Calculated properties

Task: estimate the r²SCAN result for CsRh4Zn2Si2 (space group P4/mmm).
Answer: density 6.93 g/cm3, atomization energy per atom 4.31 eV per atom and DOS(E_F) 0.212 per eV per atom

Q: What does r²SCAN give for KLaTc2O6 (space group Cmcm)?
A: The density is 6.29 g/cm3, the decomposition energy (negative if stable) is 8 meV per atom and the atomization energy per atom is 5.75 eV per atom.

Task: estimate the PBE result for Co5Fe4S8 (space group F-43m).
Answer: density 5.39 g/cm3, decomposition energy (negative if stable) 56 meV per atom, atomization energy per atom 4.50 eV per atom and DOS(E_F) 0.65 per eV per atom

Q: What does r²SCAN give for AgHfBS4 (space group Cmcm)?
A: The density is 5.45 g/cm3, the decomposition energy (negative if stable) is 174 meV per atom and the atomization energy per atom is 4.70 eV per atom.

Task: estimate the r²SCAN result for Er2RhPdH (space group P4/mmm).
Answer: density 10.90 g/cm3 and DOS(E_F) 0.407 per eV per atom

Task: estimate the r²SCAN+rVV10 result for CsThICl3F (space group Pnma).
Answer: density 3.97 g/cm3, decomposition energy (negative if stable) 54 meV per atom and atomization energy per atom 4.57 eV per atom

Task: estimate the r²SCAN+U result for FeBrF2 (space group P42/mnm).
Answer: density 4.40 g/cm3 and decomposition energy (negative if stable) 66 meV per atom

Q: What does r²SCAN give for Ac4Cu3IrO12 (space group C2/m)?
A: The density is 9.75 g/cm3, the decomposition energy (negative if stable) is -6 meV per atom and the atomization energy per atom is 5.64 eV per atom.

Q: What does r²SCAN+rVV10 give for PbOsCl6 (space group R-3)?
A: The density is 5.02 g/cm3, the decomposition energy (negative if stable) is 50 meV per atom and the atomization energy per atom is 3.37 eV per atom.

Task: estimate the r²SCAN result for Rb2HgMnCl6 (space group Fm-3m).
Answer: density 3.87 g/cm3, decomposition energy (negative if stable) 20 meV per atom and atomization energy per atom 2.94 eV per atom

Task: estimate the r²SCAN result for Sr2MnOsO6 (space group C2/m).
Answer: density 7.13 g/cm3, decomposition energy (negative if stable) 12 meV per atom, atomization energy per atom 5.52 eV per atom and DOS(E_F) 0.10 per eV per atom

Q: What does r²SCAN give for full-Heusler Rh2MnSb (space group Fm-3m)?
A: The density is 10.25 g/cm3, the atomization energy per atom is 4.63 eV per atom and the DOS(E_F) is 0.61 per eV per atom.